CaIr2In7 (I4/mmm), neutral Ir vacancy, 30-atom cell by vdW-DF3-opt2 -> density of states within about 0.4 eV of the Fermi level 0.477 states/eV per atom